{"formula": "SrP3", "sg": "C2/m", "case": "Ge on P's site, site 4i at 0.42 0 0.13", "xc": "HSE", "(0/−1) charge transition level above the VBM [eV]": 0.04, "(0/−1) charge transition level below the CBM [eV]": 0.93}